monoclinic S2 Se2 Sn1 Ta1 (space group Pm, no. 6), P-for-Se substitution (next to 2 Sn and 1 Ta), site fraction 1/8 by DFT-LDA → density of states within about 0.4 eV of the Fermi level 0.311 states/eV per atom
Bi4 S3 Te3, P-for-S substitution (3-fold site) in a sheet, site fraction 1/6 by GGA-PBE → substitution energy 1.8 eV
orthorhombic Hf1 N3 Ti1 Zr1 (space group Imm2, no. 44) by GGA-PBE → density of states within about 0.4 eV of the Fermi level 0.404 states/eV per atom
rhombohedral F6 Li1 Rh1 (space group R-3, no. 148), Ir-for-Rh substitution, site fraction 1/4 by GGA-PBEsol (remark: doubtful: a missing or small moment may come from starting with too little spin, or none) → density of states within about 0.4 eV of the Fermi level 0.902 states/eV per atom, net spin moment of the cell 0.000 μB, largest spin moment on one atom 0.000 μB
monoclinic Al1 Ga5 N6 (space group Cm, no. 8), neutral vacancy on the Ga sublattice (site 4 of 5), 36-atom supercell, referenced to the pure elements by PBE+D4 (remark: doubtful: it includes the strain energy of another functional's geometry) → formation energy 7.4 eV
hexagonal Ge1 Si3 (space group P-6m2, no. 187), P-for-Si substitution (site 1 of 3), site fraction 1/24 by r2SCAN+rVV10 → calculated gap between filled and empty levels 0.000 eV
cubic Na1 Th3 (space group Pm-3m, no. 221) by PET-OMat-S (machine-learned potential) (remark: without LO-TO splitting) → highest zone-center phonon frequency 185 cm⁻¹
rhombohedral Mo1 S1 Te1 (space group R3m, no. 160), two-dimensional crystal, 1-layer-thick film by rVV10 → cleavage energy 0.6 J/m²